crystal  space group  functional  net moment [μB/atom]
TlZr  No. 63  r²SCAN  0.00
Zn3BeAl8O16  P-4m2  r²SCAN  0.00
Cu2S  P21  r2SCAN+rVV10  0.00
Sn10RhGe4SbO32  No. 1  HSE06  0.00
Mg5TeSe4  R-3m  r²SCAN  0.00
PtLa2Ge  No. 11  r²SCAN  0.00
Al2In2C  No. 164  r²SCAN  0.00
Zn3MgO4  No. 8  HSE06  0.00
Mo9Ni5O32  No. 3  r2SCAN+U+rVV10  0.00
AgAs2O6  No. 12  r²SCAN  0.00
BaCu4Si  P-6m2  r²SCAN  0.00
silver indium tungstate  No. 13  HSE06  0.00